DFT results

Crystal  Symmetry  Method  Average volume per atom [Å³ per atom]
Fe<sub>4</sub>RuSi<sub>5</sub>  P4/mmm  DFT-r2SCAN  10.6